Calculated properties

crystal; symmetry; case; theory; remark; isotropic ¹⁷⁷Hf hyperfine coupling a [MHz]; axial ¹⁷⁷Hf hyperfine coupling b (A∥ = a + 2b) [MHz]
HfO2; Pca21; Ta on Hf's site next to Zr on Hf's site, charge -1, spin 1, about C1 symmetry, nucleus: Hf with 7 O at 2.05 to 2.23 Å, 3.42 Å from the atom with the most spin; HSE06; "hardly checked against measurements for such a metal; the electron may be partly the host's own; the isotropic part lacks core polarization"; 9.05; 0.21